At the DFT (PBE) level, a (010) slab of Hf₂Nb₃ in #69 (thickness t = 4.9 Å) shows an electron work function of 4.3 eV.
According to DFT (PBEsol), Sn incorporated on the In sublattice (SnIn) (site 3 of 3) in a sheet of In₃GaSe₄ (dopant: Sn, 16.7%) has an electron work function of 4.2 eV.
According to DFT (PBEsol), a (110) slab of L10 NiPt in #123 (thickness t = 9.5 Å) has an electron work function of 5.4 eV.
At the rev-vdW-DF2 level, a two-dimensional crystal of ZrOS in #156 (3-layer slab) (remark: doubtful) shows an electron work function of 3.3 eV.
At the DFT (PBE) level, a (10-10) slab of CoNi₂Al₃ in #164 (thickness t = 10.5 Å) shows an electron work function of 4.2 eV.
According to r2SCAN meta-GGA, the (110) surface of TaTe4 in P4/mcc (18.4 Å film) has an electron work function of 3.9 eV.
According to r2SCAN meta-GGA, a (0001) film of WSi2 (about 9 Å thick) has an electron work function of 4.2 eV.
At the DFT (PBEsol) level, a (010) slab of NbWGe₂Si₂ in #8 (thickness t = 6.6 Å) shows an electron work function of 4.6 eV.
At the DFT (PBEsol) level, a (001) slab of Nb₅Sb₄ in #87 (thickness t = 3.6 Å) shows an electron work function of 4.3 eV.
At the DFT (PBEsol) level, As incorporated on the S sublattice (AsS) in a sheet of WS₂ (1-in-24 replacement) shows an electron work function of 5.8 eV.
At the DFT (PBE) level, the (110) surface of SrAg2 in Imma (6.2 Å film) shows an electron work function of 3.3 eV.
According to DFT (PBEsol), a (0001) slab of Fe₂O₃ in #167 (thickness t = 8.9 Å) has an electron work function of 3.8 eV. As measured, it has a work function of 5.4 eV (α, single crystal, (0001) face, polished and annealed).
At the r2SCAN meta-GGA level, a (001)-oriented slab of W₂Mo₅ (~10 Å thick ({411} of the parent cubic lattice)) shows an electron work function of 3.8 eV.
At the PBE+SOC level, the (010) surface of NbW2 in Fmmm (11.4 Å film) shows an electron work function of 4.7 eV.
According to DFT (PBEsol), a (110) slab of B1 ZrN (thickness t = 4.8 Å) has an electron work function of 3.2 eV. As measured, ZrN (Fm-3m) has a work function of 3.9 eV.
According to DFT (PBEsol), a (100) slab of Fe₂Ni in #12 (thickness t = 6.1 Å) has an electron work function of 5.0 eV.
According to r2SCAN meta-GGA, a (010) slab of Pb₃GeSn₂ in #44 (thickness t = 20.9 Å) has an electron work function of 4.4 eV.
At the DFT (PBEsol) level, a (100) slab of Pt₂GeSi in #31 (thickness t = 5.4 Å) shows an electron work function of 4.9 eV.
At the DFT-LDA level, a two-dimensional crystal of MoReS₂Se₂ in #11 (2-layer slab) shows an electron work function of 4.5 eV.
At the RPBE level, a (10-10) slab of NbReSi in #189 (thickness t = 5.9 Å) shows an electron work function of 4.0 eV.
According to DFT (PBE), a (110)-oriented slab of RuFe (t ≈ 8 Å, outermost Ru atoms replaced with Os) has an electron work function of 4.9 eV.
According to DFT (PBE), a (100) slab of MnP-type NiGe (thickness t = 8.0 Å) has an electron work function of 4.6 eV.
At the DFT (PBE) level, the (001) surface of Au in I4/mmm (10.1 Å film) shows an electron work function of 4.8 eV. Experiment gives Au (fcc, Fm-3m) a work function of 5.47 eV (single crystal, (001) face).
At the DFT (PBE) level, a (100) slab of WMoSi₄ in #12 (thickness t = 11.8 Å) shows an electron work function of 4.5 eV.
At the DFT (PBE) level, a (10-11)-oriented slab of In (t ≈ 12 Å, outermost In atoms replaced with Sb) shows an electron work function of 4.5 eV.
According to DFT (PBEsol), the (100) surface of B11 TiAg in P4/nmm (8.6 Å film) has an electron work function of 3.7 eV.
At the DFT (PBE) level, a (111) film of Fe3Pt (about 9 Å thick, with Os for the outermost Fe) shows an electron work function of 5.5 eV.
According to DFT (PBEsol), a (0001)-oriented slab of Zr₃Al (t ≈ 10 Å, outermost Zr atoms replaced with Na) has an electron work function of 3.2 eV.
According to DFT (PBEsol), a (001) slab of NbW in #11 (thickness t = 21.2 Å) has an electron work function of 3.8 eV.
At the r2SCAN meta-GGA level, the (100) surface of Pd2Au3Ag in C2/m (6.9 Å film) shows an electron work function of 5.2 eV.
At the DFT (PBE) level, a (10-10) slab of MoN in #194 (thickness t = 12.4 Å) shows an electron work function of 4.8 eV. Experiment gives MoN (phase not stated) a work function of 5.33 eV (capacitor top electrode material).
At the DFT (PBEsol) level, a (101) slab of W₂B in #140 (thickness t = 9.0 Å) shows an electron work function of 4.5 eV.